According to r²SCAN+rVV10, TlAuBr3 (space group Cmc21) has a field gradient Vzz (Au) of -21.4 ×10²¹ V/m², a field gradient's asymmetry (Au) of 0.01, a quadrupole coupling size (Au) of 283 MHz and a highest NQR line (Au) of 141 MHz.

According to r²SCAN with HSE06 band edges, La on Ca's site in CaWO4 (space group I41/a) (in the growth that favours it most) (remark: further charges may be stable) has a formation energy with Fermi level at valence band top (charge 0) of 0.67 eV.

At the r2SCAN level, the potassium cerium fluoride K3CeF8 (space group Pm-3m) shows a colour CIELAB (b*) of 1.

According to r²SCAN with spin–orbit coupling, the Sc-Mn-Pt compound ScMnPt6 (space group P4/mmm) has a magnetic anisotropy constant of -0.95 MJ/m³ and a magnetic anisotropy energy of -0.73 meV per magnetic atom.

According to HSE06+D3, the lanthanum gold antimonide LaAuSb2 (space group P4/nmm) has a bulk modulus of 85 GPa.

At the HSE06 level, Te on Al's site in amorphous AlN (remark: this method missed its lab check in oxides; a learned potential made the glass) shows a standard deviation over sites of the vertical level above valence band (charge +3 to +2) of 0.85 eV.

According to r²SCAN with spin–orbit coupling, the Fe-Al compound Fe3Al2 (space group Fdd2) has a magnetic anisotropy constant of 0.44 MJ/m³, a magnetic anisotropy energy of 0.058 meV per magnetic atom, a magnetic anisotropy field of 0.82 T, a magnetic hardness parameter of 0.56 and a bound on the energy product of 355 kJ/m³.

At the r²SCAN with spin–orbit coupling level, the barium nickel rhodium silicide Ba2NiRhSi2 (space group P-4m2) shows an orbital moments (spins along c, Ni) of 0.014 μB.

At the r²SCAN with spin–orbit coupling level, mobile electrons in Ir-Ga compound IrGa2 (space group Cmcm) (remark: The undoped crystal's own electrons and holes change the coefficient by 10 μV/K or more up to 10²¹ per cm³ at 300 K, up to 10²¹ at 600 K and up to 10²¹ at 900 K, and the second set's often at heavier doping and lower temperature too. Those values, of which some even have their sign reversed, hang on the overlap, and on giving electrons and holes the same relaxation time. HSE06 gives these bands no gap) shows a Seebeck coefficient at 600 K (doping 1e+20 per cm³) of 2 μV/K and a Seebeck coefficient at 600 K (doping 1e+21 per cm³) of 5 μV/K.

At the HSE06 level, an As vacancy defect (Vac(As)) in beryllium cadmium tin arsenide BeCdSn2As4 (space group I-4) shows a transition level above valence band (+1/0) of 0.08 eV, a transition level below conduction band (+1/0) of 0.76 eV, a transition level above valence band (0/-1) of 0.33 eV and a transition level below conduction band (0/-1) of 0.51 eV.

According to r2SCAN, Ba6CuAg (space group P-31c) has a plasma frequency of 1.11 eV, a rms Fermi velocity of 1.93 ×10⁵ m/s, a resistivity times mean free path of 83.9 ×10⁻¹⁶ Ω m², a lowest plasma frequency of 1.01 eV, a highest plasma frequency of 1.16 eV and a resistivity times mean free path along best axis of 80.4 ×10⁻¹⁶ Ω m².

At the r2SCAN level, Pd14AuIn (space group Amm2) shows a field gradient Vzz (Au) of 10.5 ×10²¹ V/m², a field gradient's asymmetry (Au) of 0.31, a quadrupole coupling size (Au) of 139 MHz and a highest NQR line (Au) of 70.7 MHz.